BaCaPtAl (#160) was studied in r2SCAN+rVV10, where its maximum ρλ over the transport axes equals 56.0 ×10⁻¹⁶ Ω m² and its transport spin polarisation equals -17 %.

Within r2SCAN, MgHf$_2$Ir$_2$ (#127) is found to have a maximum ρλ over the transport axes of 20.9 ×10⁻¹⁶ Ω m².

Within r2SCAN, Zr$_2$PS (#160) is found to have a maximum ρλ over the transport axes of 14.2 ×10⁻¹⁶ Ω m².

Within r2SCAN, LaPtAl$_4$Ge$_2$ (#166) is found to have a maximum ρλ over the transport axes of 66.7 ×10⁻¹⁶ Ω m².

Within r2SCAN, Hf2NbIn (P4/mmm) is found to have a maximum ρλ over the transport axes of 22.6 ×10⁻¹⁶ Ω m².

Within r2SCAN, YIrAl$_4$ (#63) is found to have a maximum ρλ over the transport axes of 42.8 ×10⁻¹⁶ Ω m².

NpCoGe (#2) was studied in r2SCAN, where its maximum ρλ over the transport axes equals 37.5 ×10⁻¹⁶ Ω m² and its transport spin polarisation equals -31 %.

Within r2SCAN, Ti$_3$Ta$_3$Pt$_2$ (#25) is found to have a maximum ρλ over the transport axes of 23.3 ×10⁻¹⁶ Ω m².

Fe14ZnGa (Cmmm) was studied in r2SCAN, where its maximum ρλ over the transport axes equals 13.7 ×10⁻¹⁶ Ω m² and its transport spin polarisation equals 67 %.

Ag$_3$Zn$_8$Ga$_2$ (#166) was studied in r2SCAN, where its maximum ρλ over the transport axes equals 15.0 ×10⁻¹⁶ Ω m².

YScPdCu (Amm2) was studied in r2SCAN, where its maximum ρλ over the transport axes equals 24.5 ×10⁻¹⁶ Ω m².

Within r2SCAN, Sc$_6$Mn$_2$Zn (#71) is found to have a maximum ρλ over the transport axes of 41.4 ×10⁻¹⁶ Ω m² and a transport spin polarisation of 36 %.